Computed values

* wurtzite GaN in P63mc, B on Ga's site next to B on Ga's site, charge +1, spin 1/2, about C1 symmetry, nucleus: Ga with 4 N at 1.94 to 2.00 Å, 3.26 Å from the atom with the most spin: HSE06 ⁶⁹Ga nuclear quadrupole coupling eQV_zz/h 7.42 MHz, ηQ 0.75, integrated spin magnetization in the atom's Voronoi volume -0.002 electrons, s-projected spin magnetization within the atom's PAW sphere -0.001 electrons, net p-electron spin within the atom's projector augmented-wave sphere -0.001 electrons
* InGaZnO4 in P2/m, Li on Zn's site next to N on O's site, Ga and Zn ordered in rows, charge +1, spin 1/2, on the O site with 2 Ga and 2 Zn at a mean 2.03 Å, about C1 symmetry, nucleus: Ga with 3 O at 1.82 to 1.84 Å and 1 N at 1.90 Å, 1.9 Å from the atom with the most spin: r²SCAN on HSE06 geometries (remark: this charge is never the stable one) ⁶⁹Ga nuclear quadrupole coupling eQV_zz/h 12.2 MHz, integrated spin magnetization in the atom's Voronoi volume 0.000 electrons
* monoclinic Ga2O3, V(Ga), charge +2, spin 3/2, on the Ga site with 4 O at a mean 1.84 Å, about C1 symmetry, nucleus: Ga with 6 O at 1.85 to 2.22 Å, part of the defect, 3.5 Å from the atom with the most spin: DD-PBE0 on HSE06 geometries (remark: a lower, rearranged state exists; the state is in doubt; the ground state is unsure) ⁶⁹Ga nuclear quadrupole coupling eQV_zz/h 34.1 MHz, integrated spin magnetization in the atom's Voronoi volume -0.013 electrons